First-principles data

Crystal & Space group & Functional & Single-crystal elastic constant C44 [GPa] & Poisson's ratio (Voigt–Reuss–Hill average) & Polycrystalline longitudinal elastic wave velocity v_l [km s⁻¹] & Transverse acoustic velocity v_T in polycrystalline form [km s⁻¹] & Debye temperature from elastic wave velocities [K] \\
\hline
Al2Se2Te & I41md & PET-OMAD-S (machine-learned potential) & 19.37 & 0.211 & 3.426 & 2.074 & 224.7 \\